Simulation summary

protolytic elimination of CH4 from Sn(CH3)4 + HBr to form Sn(CH3)3Br in the gas phase; transition-state theory with Eckart tunneling on PW6B95-D3(BJ)//ωB97X-D3(BJ) (remark: the same calculation in ωB97M-V missed its lab check on rates); log10 k_HPL at 100 °C (k in cm³/molecule/s) -22.9; log10 k_HPL at 200 °C (k in cm³/molecule/s) -20.8; log10 k_HPL at 300 °C (k in cm³/molecule/s) -19.4; log10 k_HPL at 400 °C (k in cm³/molecule/s) -18.4
bare monoclinic HfO2(001), N atom (in H7NSi3; bonded to 3 Si) of reacted trisilylamine (split into H8NSi3 (on Hf and O) and H (on Hf)), coverage 0.95 per nm²; r2SCAN ΔSCF on r2SCAN+rVV10 geometries (remark: not checked against measurements; the surface is metastable, as it has a lower form; other products may be lower); N 1s BE shift from N with 3 bonded Si neighbors in SiH3(NSi2H6) vapor -0.80 eV; initial-state part of BE(N 1s) − BE(1s of N bonded to 3 Si in SiH3(NSi2H6) gas) 0.57 eV; final-state relaxation contribution to the N 1s chemical shift from nitrogen bonded to 3 silicon atoms in the free SiH3(NSi2H6) molecule -1.37 eV
amorphous In-Ga-Zn oxide (In:Ga:Zn = 3:2:1), O atom (bonded to 2 In and 1 Ga; 3.00 Å from the defect) at an O vacancy (charge +2; the missing O was bonded to 2 In, 1 Ga and 1 Zn; nearest metals In at 2.5 Å, Zn at 2.5 Å, In at 2.6 Å, Ga at 3.1 Å and Ga at 3.1 Å); r2SCAN (remark: not checked against measurements; a learned potential made the glass; without the cell's charged background, about 0.2 eV higher per unit of positive charge; with the core hole its sign may differ); initial-state O 1s core-level binding energy shift relative to the O average in the defect-free film -0.04 eV; O 1s binding energy shift in the initial-state approximation, relative to the same atom without the defect 0.16 eV
hydroxylated bixbyite In2O3(111), with 3.4 bridging OH per nm², reaction OH* + H2O2 → OOH* + H2O (surface group's replacement), 1.78 nm² cell; transition-state theory on HSE06-D3(BJ)//r2SCAN+rVV10 (remark: not checked against measurements; a higher saddle may lie on the way; the barrier may be largely the molecule's release from another site; the products lie above the transition state; the saddle may be that of another motion; this method's largest rise lies between other states); log10 k (s⁻¹) for barrier crossing from the adsorbed state, 100 °C 8.7; log10 k (s⁻¹) for barrier crossing from the adsorbed state, 200 °C 9.7; log10 k (s⁻¹) for barrier crossing from the adsorbed state, 300 °C 10.3; log10 k (s⁻¹) for barrier crossing from the adsorbed state, 400 °C 10.8
GaAlAs2 (space group P-4m2) with 12.5% of the Al atoms replaced by Cd (1.4×10²¹ cm⁻³), non-SOC calculation, ordered alloy host at its undoped r2SCAN lattice constants, periodic neutral impurity array; HSE06 on r2SCAN geometries (remark: this method missed its lab check); calculated doping-induced band gap change between the host-like band edges -0.136 eV
oxygen vacancy with incorporated hydrogen near the interface between amorphous HfO2 and the amorphous SiO2 beneath it, a-HfO2 side of interface 1, d = 2.7 Å; HSE06 (remark: one site in one model; the passivant doesn't stay bonded at the defect); net spin magnetic moment in charge state +2 1 μ_B; shortest bond length of the H atom, to O, charge state +2 0.980 Å; q_IAO(H), charge state +2 0.40 e; largest atomic Hirshfeld spin population, on Hf, charge state +2 0.28 μ_B
silicon (100) (clean p(2×2) buckled-dimer starting surface, added fluorine coverage 13.5 nm⁻²), one impact of a neutral 50 eV Ar atom, incident at 55° from the normal, on a line that passes 1.98 Å from F 1.0 Å above the top and 0.81 Å from F 0.9 Å above the top, slab at 0 K; PBEsol on r2SCAN geometries (remark: not checked against measurements; the slab is thin for this impact; one trajectory, not a mean); total-energy difference, final state (relaxed slab, departed species at rest) minus initial state (undisturbed slab, free projectile) 6.73 eV
OH-terminated α-cristobalite SiO2(101) with 4.9 single Si-OH groups per nm², band of the Hf-O stretch of OH bonded to Hf (one mode per cell) at the reacting site after the step O-Hf(NEtMe)(OH)2* + H2O → O-Hf(OH)3* + HNEtMe (earlier: Hf(NEtMe)4 binds at O-H and loses NEtMe as HNEtMe, then H2O replaces the grafted group's NEtMe with OH, releasing HNEtMe (twice)), lateral cell size 1.6 nm²; PBEsol (remark: such values missed their lab check in r2SCAN+rVV10; the product may have lower forms); harmonic frequency 693 cm⁻¹
the reaction SiH3CH3* → CH3* + SiH3* on Si-terminated tetragonal WSi2(112) precovered with 6.4 Br per nm², 1.24 nm² cell; harmonic transition-state theory on optB88-vdW//rev-vdW-DF2 (remark: the same calculation in rev-vdW-DF2 missed its lab check on clean surfaces' barriers; the surface itself rearranges; the layer has a lower arrangement that the search missed; the layer rearranges into a higher form than its reference, and a lower one may exist; only an estimate, as no saddle converged); log10 k_fwd (s⁻¹) at 200 °C -14.8; log10 k_fwd (s⁻¹) at 300 °C -10.5; log10 k_fwd (s⁻¹) at 400 °C -7.5
freestanding rutile-type SnO2 (P42/mnm) nanosheet with (110) faces and a thickness of 4 cation layers, 2 by 1 cell, each surface having taken up 2 HF for every 43 Å²; one-shot HSE06 on r2SCAN+rVV10 orbitals and geometries (remark: not checked against measurements); specific surface energy (mean of both faces, relative to the crystal and free HF at 0 K) -0.19 J/m^2; ΔE vs. bulk rutile (P42/mnm) + free HF at 0 K -64.0 meV per cation; binding energy per adsorbed HF relative to the pristine film (negative for favorable binding) -1.886 eV
F substituting for S in an isolated 2H-WS2 monolayer biaxially compressed by 2%; rev-vdW-DF2 (remark: such values missed their lab check); E(+/0) - E_VBM 0.94 eV; E_CBM - E(+/0) 0.93 eV; charge-state transition energy E(+1/0) on the absolute vacuum scale -4.90 eV; E(0/-) - E_VBM 1.65 eV; E_CBM - E(0/-) 0.23 eV; charge-state transition energy E(0/-1) on the absolute vacuum scale -4.20 eV
Au-decorated Mo(110)–bcc Ta(110) coincidence interface, 0.63 nm² of interface per solute atom, supercell with 9:8 surface cells, rotation angle 19.5°, in-plane strains in Ta of 1.1% and 1.1%; r2SCAN (remark: not checked against measurements; an idealized interface, with no sites tried inside the Ta; an atom of the conductor has entered the other material); solute free-surface segregation energy, Mo fracture surface vs bulk Mo substitutional site (negative if favourable) -2.84 eV
gaseous TeH(SiH3), name: hydrido(silyl)tellurium; binary-encounter-Bethe (BEB) theory on G0W0 levels//ωB97X-D3(BJ) (remark: not checked against measurements); electron impact energy at maximum σ_ion 53 eV
reaction O2* → 2 O* on Si/Ti-terminated C54-TiSi2(131) (axes a < b < c); harmonic transition-state theory on RPBE//rev-vdW-DF2 (remark: it probably has a faster way to split; no saddle, as the path falls straight to the products); log10 k_fwd (s⁻¹) at 200 °C 12.9; log10 k_fwd (s⁻¹) at 300 °C 13.0; log10 k_fwd (s⁻¹) at 400 °C 13.1; log10(k_rev/s⁻¹) at 300 °C, per site at unit coverages -32.0; reactive sticking coefficient at 300 °C (log10) 0.0
thallium-doped diamond (Fd-3m, 1.56% of C sites substituted, 2.8×10²¹ cm⁻³), periodically doped with neutral impurities, r2SCAN cell parameters from before doping, excluding SOC; TASK on r2SCAN geometries (remark: not checked against measurements; the valence band edge is ill-defined); calculated mean position of the lowest impurity band in the minority spin channel within the gap above E_VBM 0.62 eV; calculated lower edge of the lowest minority-spin in-gap impurity band relative to the VBM 0.36 eV; calculated upper band edge of the lowest minority-channel dopant band within the bandgap, referenced to the VBM 1.47 eV; lowest in-gap impurity-band occupancy (minority spin) 96 %; share on Tl of the lowest minority-spin impurity band in the gap 28 %; neighbor-atom character around Tl of the lowest in-gap impurity band in the minority-spin channel 38 %
TS for gas-phase protolytic ligand exchange between WF6 and CH3C(O)OH forming W(CH3C(O)O)F5 with release of HF, via the spin-singlet route; ωB97X-V; length of the forming H–F bond 0.97 Å; Mayer bond order of the incipient H···F bond 0.84